Compound  System  Method  Remark  Result
tetragonal PbTiO$_3$  $\mathrm{Cr_{i}}$  HSE06 hybrid DFT  a lower state may be missing; a less sure level; less sure for a partly filled d or f shell; a charge may not be stable; an unsure finite-size correction; the host's gap is unsure; this method missed its lab check  transition level ε(3+/6+) measured from the VBM 0.19 eV; transition level ε(3+/6+) measured down from the CBM 2.96 eV
Sb adatom defect on a suspended 1T-ZrSe$_2$ monolayer  -  HSE06 hybrid DFT  such values missed their lab check  transition level ε(+/2+) measured from the VBM 0.23 eV; transition level ε(+/2+) measured down from the CBM 0.98 eV; absolute (+2/+1) transition level (vacuum level = 0) -5.95 eV; transition level ε(0/+) measured from the VBM 0.94 eV; donor ionization energy (0/+) 0.27 eV; absolute (+1/0) transition level (vacuum level = 0) -5.24 eV